PNbS$_4$(100) surface (I$\bar{4}$, #82), 11.3 Å film by PBE (remark: doubtful: the cells may differ in a second way, such as a distortion that only some of them made, so their differences needn't come from the stated change) → ionization potential 6.27 eV
NbMo$_3$Se$_8$ (P$\bar{6}$m2, #187), Ta-for-Nb substitution, 1 in 4 by LDA → N(E) within ~0.4 eV of E$_F$ 0.217 states/eV per atom
SnSi$_2$Ge$_3$(100) surface (I$\bar{4}$m2, #119), 8.2 Å film, hydrogen-capped by HSEsol → calculated direct gap E$_g$,dir 1.478 eV
Sn4PbS3Te2 (R3m), (11-20) surface, 8.6 Å film by PBE → electron affinity χ 3.58 eV